Simulation summary

substitutional N_Si near the interface of SiO2 with an Si(001) substrate, Si side of interface 2, 2.9 Å in, site bound to 4 Si by HSE06 (remark: one site in one model; this method missed its lab check) -> transition level above valence band of Si (+1/0) 0.14 eV, transition level below conduction band of Si (+1/0) 0.99 eV, transition level above valence band of amorphous SiO2 (+1/0) 3.99 eV, transition level below conduction band of amorphous SiO2 (+1/0) 3.48 eV, transition level above valence band of Si (0/-1) 0.87 eV, transition level below conduction band of Si (0/-1) 0.26 eV
H interstitial close to the Si(001)/HfSiO4 interface, Δz = 3.7 Å into Si from interface 1 (top (001) face, Si against HfSiO4), 2 Si bonded in the +1 state, 1 Si in the -1 state by TASK (remark: one site in one model; its depth differs with its charge; the same calculation in HSE06 missed its lab check) -> transition level above valence band of Si (+1/-1) 0.16 eV